DFT results

Q: What does r²SCAN give for La8CuSi2 (C2/m)?
A: The interband ε2 (3 eV) is 12 and the interband ε2 (5 eV) is 5.0.